- InMnRh2 (#123): MVS density of states within about 0.2 eV of the Fermi level 0.388 states/eV per atom, mean Fermi velocity 4.830 10⁵ m/s, spin polarisation near the Fermi level 21.52 %, largest spin moment on one atom 4.125 μB
- MoNi7 (#225): DFT (r2SCAN) volume 11.1 Å³/atom
- 1T-VSe2: DFT-PBEsol net moment 0.24 μB/atom
- HfZr2VN4 (#8): N12 net moment 0.00 μB/atom
- Mg2PbSnS4 (#10): PET-OMat-S (machine-learned potential) volume 21.9 Å³/atom
- La4IrSeS2 (#10): DFT (r2SCAN) volume 27.0 Å³/atom
- Fe2NiSn (#123), on the lattice of Ir2NiSn: LDA+SOC density of states within about 0.2 eV of the Fermi level 1.301 states/eV per atom, largest spin moment on one atom 2.328 μB, largest orbital moment on one atom, in size 0.082 μB
- YCuNiGe2 (#119): DFT (r2SCAN) density of states within about 0.2 eV of the Fermi level 0.369 states/eV per atom